1. oxygen vacancy (V_O) close to the interface between amorphous HfO<sub>2</sub> and amorphous InGaZnO<sub>4</sub>, 1.4 Å into the amorphous InGaZnO4 from interface 1, at a site bonded to 1 Ga + 2 Zn: HSE06 hybrid DFT (remark: one site in one model; a metastable level; the glass itself may hold the carrier; includes a wider rearrangement of the stack; the carrier is trapped on other atoms nearby; not converged with the cell's size; this method missed its lab check; includes rebonding) vertical transition level relative to the a-InGaZnO<sub>4</sub> valence band maximum, q = 0 → +1 1.43 eV, Franck-Condon shift in the final state of the 0 → +1 charge transition 1.20 eV, ΔQ between the relaxed geometries of charge states +1 and 0 9.7 amu^½ Å
2. O interstitial near the amorphous SiO<sub>2</sub>/amorphous InGaZnO<sub>4</sub> interface, 1.7 Å into the amorphous InGaZnO4 from interface 2, bonded to 1 O at charge +2, bonded to 1 Ga + 1 In + 1 Zn at charge -2: HSE06 hybrid DFT (remark: one site in one model; a metastable level; not converged with the cell's size; this method missed its lab check; includes rebonding) vertical transition level relative to the a-InGaZnO<sub>4</sub> valence band maximum, q = -1 → -2 3.52 eV, Franck-Condon shift in the final state of the -1 → -2 charge transition 2.02 eV, vertical transition level relative to the a-InGaZnO<sub>4</sub> valence band maximum, q = -2 → -1 0.21 eV, Franck-Condon shift in the final state of the -2 → -1 charge transition 1.28 eV, ΔQ between the relaxed geometries of charge states -1 and -2 23.4 amu^½ Å
3. O interstitial near the amorphous Al<sub>2</sub>O<sub>3</sub>/amorphous InGaZnO<sub>4</sub> interface, 5.0 Å into the amorphous Al2O3 from interface 2, bonded to 2 Al + 1 O at charge 0, bonded to 3 Al at charge -2: HSE06 hybrid DFT (remark: one site in one model; a metastable level; not converged with the cell's size; this method missed its lab check) vertical transition level relative to the a-InGaZnO<sub>4</sub> valence band maximum, q = -1 → -2 3.38 eV, Franck-Condon shift in the final state of the -1 → -2 charge transition 1.52 eV, vertical transition level relative to the a-InGaZnO<sub>4</sub> valence band maximum, q = -2 → -1 0.47 eV, Franck-Condon shift in the final state of the -2 → -1 charge transition 1.38 eV, ΔQ between the relaxed geometries of charge states -1 and -2 3.0 amu^½ Å